Computed values

surface decomposition of SiFCH3* to SiCH3* + F* on the Si termination of tetragonal-phase MoSi2(112) by r2SCAN+rVV10//rev-vdW-DF2 (remark: not checked against measurements; the surface itself rearranges) → energy of reaction with all species adsorbed separately -0.38 eV
non-crystalline In-Zn oxide of metal composition In:Zn = 1:3, O atom (bonded to 2 In and 2 Zn; 3.23 Å from the defect) at interstitial H (charge -1; as a hydroxyl; nearest metals Zn at 2.4 Å, Zn at 2.4 Å, In at 2.5 Å, In at 2.6 Å and Zn at 3.4 Å) by LAK on r2SCAN geometries (remark: such values missed their lab check; a learned potential made the glass; it may ionize in a larger cell; metals trap two of the electrons, and in HSE06 such forms are almost never as stable as charge +1) → ¹⁷O quadrupolar coupling constant C_Q -1.37 MHz
one Re atom on free-standing pristine monolayer InSe by HSE06+rVV10 on r2SCAN+rVV10 geometries (remark: not checked against measurements; may not be converged; a trap on the path costs more to leave) → out-of-plane migration barrier through the layer from the landing site 0.13 eV
gas-phase dissociative electron attachment e⁻ + GeMe3(acac) → GeMe3 + acac⁻, acac: acetylacetonato by B2GP-PLYP-D3(BJ)//ωB97X-D3(BJ) (remark: not checked against measurements) → thermochemical threshold at 0 K 0.68 eV
cyclo-[C(CH2CH3)(SiCl)CHCHCHCH] on Si-terminated CoSi2(111) by RPBE//rev-vdW-DF2 (remark: the same calculation in rev-vdW-DF2 missed its lab check) → formation energy relative to CH4(g), SiH4(g), HCl(g) and H2(g) 7.77 eV
hydroxylated m-HfO2(-111) slab with 2.3 singly coordinated and 2.3 bridge-bonded OH groups per nm² of surface, C atom (bonded to 2 H and 2 C) of intact adsorbed (2,4-dimethylpentadienyl)(ethylcyclopentadienyl)ruthenium, surface coverage 0.76 nm⁻² by r2SCAN+rVV10 → C-H bond length (min) 1.09 Å, longest C-H bond distance 1.10 Å, smallest bond length d(C–C) 1.50 Å, longest C–C bond length 1.53 Å, height relative to the topmost heavy atom of the surface before adsorption 2.1 Å
gaseous TaCl2(OH)⁻, doublet, anion of: dichloro(hydroxo)tantalum by B2GP-PLYP-D3(BJ)//ωB97X-D3(BJ) → electronic energy of the quartet relative to the doublet 0.34 eV
rutile TiO2 with 2 Al for Ti and 1 O vacancy in 16 formula units, lowest arrangement found, (110) film at +2% biaxial strain, space group Cm, the ideal rutile cell's axes a ≤ b, single domain at 0 K and fixed strain by DFT-PBEsol (remark: the same calculation in r2SCAN+rVV10 missed its lab check; the rutile cell can't hold a distortion that may lower it; for one orientation of the dopants; the cell is polar, so this may be a frozen ferroelectric's response; undoped rutile TiO2 comes out much too soft) → orientationally averaged static dielectric constant 225, out-of-plane static dielectric constant 51.7, static dielectric tensor component εaa 265, zero-frequency dielectric constant for E ∥ b 265, c-axis static κ 144
pristine (101) facet of anatase TiO2, Cl atom (bonded to Mo) of intact adsorbed MoO2Cl2, surface coverage 0.86 nm⁻² by PBEsol ΔSCF on r2SCAN+rVV10 geometries (remark: its lab check passed, but had no case like this; partly dissociated, with a bond stretched by over 18%) → binding energy Eb of the chlorine 2p3/2 level with respect to the vacuum level of the surface without adsorbates (calibrated to one measured line) 204.39 eV
V_O filled by one H in low-density amorphous InGaZnO4 (mass density 5.53 g/cm³), total charge -1, r(H–Zn)₁ = 1.67 Å, r(H–Zn)₂ = 1.67 Å, r(H···O) = 2.45 Å to the nearest O by DFT-r2SCAN (remark: a learned potential made the glass; this method's wavenumbers just missed their lab check) → highest H vibrational frequency in the harmonic approximation 1467 cm⁻¹, Bader charge of the hydrogen atom -0.41 e
single gas-phase pair of neutral K and Ca atoms, different orbitals for different spins, lowest state found by scalar-relativistic r2SCAN → 2M_S at R = 2 Å 1, 2M_S at R = 2.2 Å 1, 2M_S at R = 2.4 Å 1, 2M_S at R = 2.6 Å 1, 2M_S at R = 2.8 Å 1, 2M_S at R = 3 Å 1
atomic O on the stepped Ru(10-15) surface, 1.0 O atoms/nm², most stable site by r2SCAN+rVV10 on rescaled rev-vdW-DF2 geometries (remark: the same calculation in rev-vdW-DF2 missed its lab check on pure metals) → ΔE_ads for H2O(g) + * → O* + H2(g) (negative if exothermic) -0.90 eV